Computed values

a polar o-phase (Pca21) HfO2 (001) film with 6 layers of metal ions and vacuum on both sides (polar axis c, 1×2 cell, with 2 × (OH⁻ added on the positive face and H⁺ added on the negative face), doped with 1 Y for Hf and 1 interstitial H per 52 Å² cell, dopants in the middle layers) was studied in one-shot HSE06 on r2SCAN+rVV10 orbitals and geometries (remark: not checked against measurements; includes a rearrangement of a face), where its solution energy for uptake of bixbyite Y2O3 and H2O and release of monoclinic HfO2 equals -0.045 eV per Y.
Within one-shot HSE06 on r2SCAN+rVV10 orbitals and geometries, a polar o-phase (Pca21) Hf0.5Zr0.5O2 (111) film with 6 layers of metal ions and vacuum on both sides (polar axis c, Hf and Zr in alternate planes, with 1 × (OH⁻ added on the positive face and H⁺ added on the negative face), doped with 2 Y for Hf and 1 O vacancy per 45 Å² cell, dopants in the middle layers) (remark: not checked against measurements; the doped film is only metastable) is found to have an E_sol (from bixbyite Y2O3, releasing m-HfO2) of 0.298 eV per Y.